Calculated properties

| Crystal | Symmetry | System | Theory | WF [eV] |
|---|---|---|---|---|
| potassium hexafluoroplatinate(V) | R-3 | (11-20)-oriented surface, d_slab = 7.4 Å | r²SCAN | 8.73 |